Computed values

With PET-MAD-S 1.6 (machine-learned potential), we obtain for ZrO2 (Pca21) (+1.5% uniaxial strain along [010]) an energy relative to the unstrained structure of 2.649 meV per atom and a uniaxial stress (+ tensile, − compressive) of 4.896 GPa.
With DFT-LDA, we obtain for a two-dimensional (2D) nanosheet of TaNbS₂Se₂ (ε_biax = +1.6% in plane) an electron work function of 5.21 eV.